DFT results

HSE06 on r²SCAN geometries predicts that the Te PKA in Sb₂Te₃ (antimony tritelluride) (tetradymite structure, bonded to 6 Sb, 140-atom cell at 0 K, at r2SCAN+rVV10's lattice, kicked along [0.61 -1 0.39 -0.08], 37° from pointing at a bonded neighbour, on a line that passes 1.6 Å from the Te atom 4.0 Å ahead, one trajectory after a recoil of 20.6 eV) (remark: not checked against measurements) has an E_stored (relaxed defect configuration) of 1.58 eV. r²SCAN gives the In PKA in ordered In₀.₅Ga₀.₅As (CuAu-ordered zinc blende structure, bonded to 4 As, 144-atom cell at 0 K, kicked about 3° off [001], 50° from pointing at a bonded neighbour, on a line that passes 2.0 Å from the As atom 1.7 Å ahead, one trajectory after a recoil of 18.8 eV) (remark: not checked against measurements) an E_stored (relaxed defect configuration) of 5.24 eV.